DFT results

## trigonal BaSi2, Ta(Ba), 16.7% Ta
HSE06 hybrid DFT results
D(E) averaged from about 0.4 eV below to about 0.4 eV above EF: 0.341 states/eV per atom

## beta-SrHN(1 1 0) surface, 10.4 Å film
vdW-DF-cx results
calculated smallest direct gap: 1.175 eV

## AlB2-type VB2 (P6/mmm, hexagonal), C(i)^{0}, 24-atom cell
DFT (PBEsol) results
D(E) averaged from about 0.4 eV below to about 0.4 eV above EF: 0.360 states/eV per atom

## CaFe2Si2(1 0 1) surface (I4/mmm, tetragonal), 3.6 Å film
DFT (PBEsol) results
D(E) averaged from about 0.2 eV below to about 0.2 eV above EF: 0.961 states/eV per atom
largest single-site spin moment (m_max): 1.777 μB